the (31-2) AsS2 surface (space group C2/m) was studied in r2SCAN+rVV10 (remark: perhaps lowered by a distortion), where its E_surf equals 0.21 J/m^2.

the (10-11) ordered Hf2Ga0.5Al0.5C surface (space group P-6m2) was studied in DFT-PBEsol, where its E_surf equals 2.26 J/m^2.

The (101) surface of HfZrIr (space group Fmmm) was studied in DFT-r2SCAN, where its E_surf equals 2.11 J/m^2.

the (001) ordered ZnSnSb0.5P1.5 surface (space group C2) was studied in r2SCAN+rVV10, where its E_surf equals 0.79 J/m^2.